First-principles data

1. gallium zinc oxide (amorphous, 1 Ga per 2 Zn), O atom (neighbours Zn at 1.93 Å (which has 4 O), Ga at 2.00 Å (5 O), Zn at 2.01 Å (4 O), Zn at 2.04 Å (5 O)), undefected host, quenched structure no. 5, broadening width 1 eV, energies corrected to reproduce the experimental peak in ZnO: r²SCAN with half a core hole (remark: not checked against measurements; a learned potential made the glass) peak cross-section of the O K-edge absorption (1st of 4 peaks) 0.92 Mb, peak cross-section of the O K-edge absorption (2nd of 4 peaks) 0.83 Mb, peak cross-section of the O K-edge absorption (3rd of 4 peaks) 0.99 Mb, peak cross-section of the O K-edge absorption (4th of 4 peaks) 0.42 Mb
2. a-InGaZnO (In:Ga:Zn = 3:1:1), O atom (of a hydroxyl; neighbours In at 2.21 Å (which has 6 O), In at 2.23 Å (6 O), In at 2.29 Å (6 O); H at 0.972 Å; 0.97 Å from the defect) at interstitial H (charge +1; as a hydroxyl; nearest metals In at 2.6 Å, In at 2.6 Å, In at 2.6 Å, Ga at 2.7 Å and In at 2.8 Å), 1 eV line broadening, absolute energy scale set by the measured peak of ZnO: LAK with a full core hole on r²SCAN geometries (remark: not checked against measurements; a learned potential made the glass; includes a lasting rearrangement of the glass) peak cross-section of the O K-edge absorption (1st of 2 peaks) 1.64 Mb, peak cross-section of the O K-edge absorption (2nd of 2 peaks) 0.83 Mb
3. In2O3 (amorphous), O atom (neighbours In at 2.00 Å (which has 5 O), In at 2.07 Å (5 O), In at 2.12 Å (5 O)), undefected host, quenched structure no. 5, broadening width 1 eV, energies corrected to reproduce the experimental peak in ZnO: LAK with a full core hole on r²SCAN geometries (remark: not checked against measurements; a learned potential made the glass) peak cross-section of the O K-edge absorption (1st of 4 peaks) 1.00 Mb, peak cross-section of the O K-edge absorption (2nd of 4 peaks) 0.55 Mb, peak cross-section of the O K-edge absorption (3rd of 4 peaks) 0.72 Mb, peak cross-section of the O K-edge absorption (4th of 4 peaks) 0.38 Mb
4. indium gallium oxide (amorphous, 1 In per 2 Ga), O atom (neighbours Ga at 1.82 Å (which has 5 O), In at 2.10 Å (5 O), In at 2.21 Å (5 O)), undefected host, quenched structure no. 8, broadening width 1 eV, energies corrected to reproduce the experimental peak in ZnO: r²SCAN with half a core hole (remark: not checked against measurements; a learned potential made the glass) peak cross-section of the O K-edge absorption (1st of 4 peaks) 1.23 Mb, peak cross-section of the O K-edge absorption (2nd of 4 peaks) 1.04 Mb, peak cross-section of the O K-edge absorption (3rd of 4 peaks) 0.98 Mb, peak cross-section of the O K-edge absorption (4th of 4 peaks) 0.37 Mb
5. a-InGaZnO (In:Ga:Zn = 1:3:2), O atom (neighbours Zn at 1.98 Å (which has 4 O), Zn at 2.02 Å (5 O), Ga at 2.03 Å (5 O), In at 2.07 Å (4 O)), undefected host, quenched structure no. 7, broadening width 1 eV, energies corrected to reproduce the experimental peak in ZnO: LAK with a full core hole on r²SCAN geometries (remark: not checked against measurements; a learned potential made the glass) peak cross-section of the O K-edge absorption (1st of 3 peaks) 0.95 Mb, peak cross-section of the O K-edge absorption (2nd of 3 peaks) 0.69 Mb, peak cross-section of the O K-edge absorption (3rd of 3 peaks) 0.61 Mb
6. gallium zinc oxide (amorphous, 1 Ga per 1 Zn), O atom (neighbours Ga at 1.85 Å (which has 4 O), Ga at 1.96 Å (5 O), Zn at 2.03 Å (4 O)), undefected host, quenched structure no. 4, broadening width 1 eV, energies corrected to reproduce the experimental peak in ZnO: r²SCAN with a full core hole (remark: not checked against measurements; a learned potential made the glass) peak cross-section of the O K-edge absorption (1st of 2 peaks) 1.18 Mb, peak cross-section of the O K-edge absorption (2nd of 2 peaks) 0.33 Mb
7. indium gallium oxide (amorphous, 1 In per 5 Ga), O atom (of a hydroxyl; neighbours Ga at 1.84 Å (which has 4 O), Ga at 1.89 Å (5 O); H at 1.027 Å; 1.03 Å from the defect) at interstitial H (charge +1; as a hydroxyl; nearest metals Ga at 2.3 Å, Ga at 2.5 Å, In at 2.8 Å, Ga at 2.8 Å and In at 3.3 Å), 1 eV line broadening, absolute energy scale set by the measured peak of ZnO: r²SCAN with half a core hole (remark: not checked against measurements; a learned potential made the glass; includes a lasting rearrangement of the glass) peak cross-section of the O K-edge absorption (the only peak) 1.62 Mb
8. a-InGaZnO (In:Ga:Zn = 1:1:4), O atom (neighbours Ga at 1.87 Å (which has 5 O), Zn at 2.02 Å (4 O), Ga at 2.10 Å (5 O), In at 2.25 Å (5 O)), undefected host, quenched structure no. 6, broadening width 1 eV, energies corrected to reproduce the experimental peak in ZnO: r²SCAN with half a core hole (remark: not checked against measurements; a learned potential made the glass) peak cross-section of the O K-edge absorption (1st of 2 peaks) 0.83 Mb, peak cross-section of the O K-edge absorption (2nd of 2 peaks) 1.13 Mb
9. Ga2O3 (amorphous), O atom (neighbours Ga at 1.87 Å (which has 5 O), Ga at 1.90 Å (4 O), Ga at 1.93 Å (5 O)), undefected host, quenched structure no. 8, broadening width 1 eV, energies corrected to reproduce the experimental peak in ZnO: LAK with a full core hole on r²SCAN geometries (remark: not checked against measurements; a learned potential made the glass) peak cross-section of the O K-edge absorption (1st of 3 peaks) 1.25 Mb, peak cross-section of the O K-edge absorption (2nd of 3 peaks) 0.58 Mb, peak cross-section of the O K-edge absorption (3rd of 3 peaks) 0.56 Mb
10. reduced-density amorphous InGaZnO4 (ρ = 4.75 g cm⁻³), O atom (neighbours Zn at 2.04 Å (which has 4 O), In at 2.11 Å (5 O), In at 2.15 Å (6 O), In at 2.20 Å (5 O)), undefected host, quenched structure no. 5, broadening width 1 eV, energies corrected to reproduce the experimental peak in ZnO: LAK with a full core hole on r²SCAN geometries (remark: not checked against measurements; a learned potential made the glass) peak cross-section of the O K-edge absorption (1st of 4 peaks) 0.90 Mb, peak cross-section of the O K-edge absorption (2nd of 4 peaks) 0.74 Mb, peak cross-section of the O K-edge absorption (3rd of 4 peaks) 0.69 Mb, peak cross-section of the O K-edge absorption (4th of 4 peaks) 0.35 Mb
11. indium zinc oxide (amorphous, 2 In per 1 Zn), O atom (neighbours In at 2.17 Å (which has 5 O), In at 2.18 Å (4 O), In at 2.26 Å (6 O), In at 2.30 Å (6 O); 3.77 Å from the defect) at an O vacancy (charge 0; the missing O was bonded to 2 In and 1 Zn; nearest metals In at 1.5 Å, In at 1.9 Å, Zn at 2.1 Å, Zn at 3.6 Å and In at 3.6 Å), 1 eV line broadening, absolute energy scale set by the measured peak of ZnO: LAK with a full core hole on r²SCAN geometries (remark: not checked against measurements; a learned potential made the glass; includes a lasting rearrangement of the glass) peak cross-section of the O K-edge absorption (1st of 2 peaks) 0.99 Mb, peak cross-section of the O K-edge absorption (2nd of 2 peaks) 0.76 Mb
12. gallium zinc oxide (amorphous, 1 Ga per 5 Zn), O atom (neighbours Ga at 1.85 Å (which has 4 O), Zn at 1.91 Å (4 O), Zn at 1.93 Å (4 O)), undefected host, quenched structure no. 2, broadening width 1 eV, energies corrected to reproduce the experimental peak in ZnO: r²SCAN with a full core hole (remark: not checked against measurements; a learned potential made the glass) peak cross-section of the O K-edge absorption (1st of 3 peaks) 1.05 Mb, peak cross-section of the O K-edge absorption (2nd of 3 peaks) 1.05 Mb, peak cross-section of the O K-edge absorption (3rd of 3 peaks) 0.52 Mb